Simulation summary

AsNaO4Zn (I-4, #82) by PBEsol => average electron effective mass 0.44 m_0
Ca2AgZn intermetallic (P4/mmm, #123) by PBEsol => min. optical phonon freq. at Γ (imag. as negative) 39.46 1/cm, basal-plane resistivity due to electron-phonon scattering at room temperature 14.16 μΩ-cm, phonon resistivity ρ_ph parallel to c at room temperature 14.31 μΩ-cm, electron-phonon coupling strength λ 0.400, average distance an electron travels between collisions at room temperature 7.500 nm
Hf5S3Se5Te2 (P3m1, #156) by SOGGA (remark: doubtful: it includes the strain energy of another functional's geometry) => ΔH_f -1.26 eV atom⁻¹
TaW2Nb intermetallic (Immm, #71) by PET-OMat-S (machine-learned potential) => Γ-point frequency of the computational cell's topmost phonon branch 242.6 1/cm
Pd2AlGa intermetallic (P4/mmm, #123) by HSE06 (remark: without LO-TO splitting) => highest-frequency Γ mode without LO–TO splitting 241 1/cm
As3Cd2PPbSn (P1, #1) by HSE06 (remark: without LO-TO splitting) => highest-frequency Γ mode without LO–TO splitting 317 1/cm
magnesium aluminum selenide MgAl2Se4 (I-42m, #121), -1.5% biaxial strain parallel to (001) by r²SCAN+D3(BJ) => ε_s 7.4
Ge3S3Se2Te (P3m1, #156), fixed Hf3S3Se2Te cell by rVV10 => average DOS within approximately ±0.2 eV of the Fermi level 0.450 states/eV per atom
Hf2CS (R-3m) by PBEsol => mean atomic volume 14.7 Å3/atom
CaMg2Pt2 intermetallic (I4/mmm, #139) by MACE-MPA-0 (machine-learned potential) (remark: without LO-TO splitting) => highest-frequency Γ mode without LO–TO splitting 303 1/cm
MgCd3Zr4Zn4 (I4mm) by HSE06 => average DOS within approximately ±0.4 eV of the Fermi level 0.438 states/eV per atom, ΔH_mix relative to MgZrZn (P4/nmm) and CdZrZn (P4/nmm) -13.77 meV per atom
cesium gold iodide Cs2AuI (P4/mmm, #123) by LDA => theoretical E_g (direct) 2.578 eV